Simulation summary

| Crystal | Symmetry | System | Method | Result |
|---|---|---|---|---|
| Hf3S3Se2Te | P3m1 | neutral sulfur-on-tellurium antisite defect (S_Te), 36 atoms/cell | r2SCAN+D3(BJ) | density of states N(E) averaged over approximately E_F ± 0.4 eV 0.113 states/eV per atom |
| CSi4Sn3 | Cm | - | PBEsol | volume per atom 22.2 Å³/atom |
| TaSn3SSe7 | Pm | sheet, 2 layers | r2SCAN+D3(BJ) | cleavage energy E_cl 0.32 J m-2 |
| ordered InP0.4As0.2Sb0.4 | Imm2 | - | HISS | electron effective mass 0.05 mₑ |